HfTeF2 in Pmmn | r²SCAN | crystallographic density D_x 9.358 g/cm³ | mean nearest-neighbour distance 2.474 Å | lattice constant a 3.833 Å | b lattice parameter 5.258 Å | unit-cell edge length c 6.059 Å | mean Hf-site bond distance (CN = 6) 2.311 Å
Pd2HfSe6 in C2/m, -1% isotropic strain within the (010) plane | r²SCAN | calculated E_g 0.00 eV
SnZnAl2N4 in Pm, constrained to the Sc2ZnSnN4 lattice | GGA-PBEsol | v_t (polycrystal) 4.071 km/s | θ_D^el 555.0 K
GaScF6 in R-3 | HSE06 | atomic volume 14.7 Å^3/atom
Ag5PO4Se in P4/nmm | HSE06 | calculated E_g 1.38 eV
MnMg6As2 in P-62m | GGA-PBEsol | magnetic moment per atom 0.40 μ_B/atom
Ga2Fe6N in P4/mmm, +1.6% isotropic strain within the (001) plane | GGA-PBEsol | lattice constant a 3.763 Å | unit-cell edge length c 6.878 Å | crystallographic density D_x 8.331 g/cm³ | mean nearest-neighbour distance 2.149 Å | shortest Ga–neighbor distance in the first coordination shell 2.533 Å | longest Ga bond length in the first coordination shell 2.664 Å
SnHg3Pb2S6 in P3m1 | GGA-PBEsol | atomic volume 22.5 Å^3/atom
PtFe8Ni in Cmmm | PET-OMat-S (machine-learned potential) | atomic volume 12.0 Å^3/atom
ZrGeO4 in I41/a | GGA-PBEsol (remark: doubtful) | directionally averaged hole effective mass (harmonic mean) 1.459 m_e
Sc2KCl6 in P-31m | r²SCAN | formation energy per atom -2.31 eV/atom
CsZnIrCl6 in P312 | HSE06 (remark: doubtful) | directionally averaged hole effective mass (harmonic mean) 2.805 m_e